DFT results

[PBEsol on HSE06 geometries] hexagonal BN, vacancy-H pair (V_N–H_i), at the measured lattice, charge +1, spin 1/2, about Cs symmetry, nucleus: B with 3 N at 1.42 to 1.45 Å, 2.5 Å from the atom with the most spin (remark: this charge is never the stable one): a_iso(¹¹B) = 24.0 MHz, b(¹¹B) (A∥ = a + 2b) = 1.48 MHz, ¹¹B quadrupolar coupling constant CQ = 3.46 MHz, N↑ − N↓ in the atom's Voronoi cell = 0.007 electrons